First-principles data

* TaSn3S8 [C2/m], sheet, 1 layer: r2SCAN+D3(BJ) cleaving energy 0.30 J/m²
* SnSSe [C2/m], two-dimensional structure, 2-layer: SevenNet-l3i5+D3(BJ) (machine-learned potential) cleaving energy 0.33 J/m²
* Ni₂TeSe₃ [R3̄m], two-dimensional structure, 2-layer: r2SCAN+D3(BJ) cleaving energy 0.53 J/m²
* CaThBr₆ [Pmma], two-dimensional structure, 2-layer: rVV10 (remark: doubtful: a label or description may not fit the structure that was computed) cleaving energy 0.30 J/m²